First-principles data

Q: What does r²SCAN+rVV10 give for a (10-10) slab of 1T-PdTe2 (17.5 Å film)?
A: The average DOS within approximately ±0.2 eV of the Fermi level is 0.388 states/eV per atom.

Task: estimate the PBEsol result for the (100) surface of Ni2InSb (space group Pmn21) (7.7 Å film).
Answer: average DOS within approximately ±0.2 eV of the Fermi level 0.534 states/eV per atom

Task: estimate the PBEsol result for a (100) slab of MoWSi4 (space group No. 12) (12.2 Å film).
Answer: average DOS within approximately ±0.2 eV of the Fermi level 0.457 states/eV per atom

Task: estimate the rev-vdW-DF2 result for NbSnSe2Te2 (space group P2/m).
Answer: average DOS within approximately ±0.2 eV of the Fermi level 0.470 states/eV per atom

Task: estimate the PBEsol result for a (010) slab of MoWGeSi3 (space group No. 38) (9.1 Å film).
Answer: average DOS within approximately ±0.2 eV of the Fermi level 0.477 states/eV per atom

Task: estimate the LDA result for Fe (space group No. 225) (remark: doubtful).
Answer: average DOS within approximately ±0.2 eV of the Fermi level 1.546 states/eV per atom and average band velocity magnitude at EF 3.906 10⁵ m/s

Task: estimate the r2SCAN result for the (100) surface of ZrTi2N3 (space group C2/m) (6.5 Å film).
Answer: average DOS within approximately ±0.2 eV of the Fermi level 0.402 states/eV per atom

Q: What does PBEsol give for a slab model of the (10-10) surface of CuAuSb2 (about 11 Å thick, with In for the outermost Sb) (remark: doubtful)?
A: The average DOS within approximately ±0.2 eV of the Fermi level is 0.394 states/eV per atom.

Q: What does LDA give for a (100) slab of ZrHfC (space group No. 31) (5.0 Å film)?
A: The average DOS within approximately ±0.2 eV of the Fermi level is 0.776 states/eV per atom.

Task: estimate the LDA result for a (010) slab of FeB4 (space group No. 58) (5.3 Å film) (remark: doubtful).
Answer: average DOS within approximately ±0.2 eV of the Fermi level 0.469 states/eV per atom

Task: estimate the r2SCAN result for the (100) surface of ScPdZn (space group Cmcm) (6.4 Å film).
Answer: average DOS within approximately ±0.2 eV of the Fermi level 0.730 states/eV per atom

Q: What does r2SCAN give for a (110) slab of Al2RhIr (space group No. 123) (4.2 Å film)?
A: The average DOS within approximately ±0.2 eV of the Fermi level is 0.597 states/eV per atom.

Task: estimate the PBEsol result for the (100) surface of WMo (space group Cmmm) (6.3 Å film).
Answer: average DOS within approximately ±0.2 eV of the Fermi level 1.247 states/eV per atom

Task: estimate the r2SCAN result for a (100) slab of La2Sb (space group No. 139) (9.3 Å film).
Answer: average DOS within approximately ±0.2 eV of the Fermi level 1.265 states/eV per atom

Task: estimate the r2SCAN result for a (010) slab of Ta2ZrC3 (space group No. 59) (6.8 Å film).
Answer: average DOS within approximately ±0.2 eV of the Fermi level 0.242 states/eV per atom

Task: estimate the PBE result for a slab model of the (111) surface of Ga2Au (about 14 Å thick, with Sb for the outermost Ga).
Answer: average DOS within approximately ±0.2 eV of the Fermi level 0.344 states/eV per atom